Calculated properties

r2SCAN+rVV10 gives half-Heusler ScPdBi [F-43m] a volume of 22.3 Å³ per atom.